{"compound": "monoclinic hafnium oxide", "space_group": "#14", "system": "V_Hf–V_O complex, q = -1, S = 1/2, 3-fold coordinated O site with a mean Hf–O distance of 2.08 Å, approximate C1 symmetry", "method": "DD-PBE0 on HSE06 geometries", "remark": "this charge is never the stable one", "sum of Hf atomic spin populations [electrons]": -0.02, "sum of O atomic spin populations [electrons]": 1.02}
{"compound": "HZO", "space_group": "#7", "system": "point defect Oᵢ, spin-1/2 center of approximate C1 symmetry in the -1 charge state, polar o-phase, Hf and Zr ordered on alternate (001) planes", "method": "hybrid DFT (HSE06)", "remark": "this charge is never the stable one", "sum of Hf atomic spin populations [electrons]": 0.01, "sum of O atomic spin populations [electrons]": 1.01, "sum of Zr atomic spin populations [electrons]": -0.02}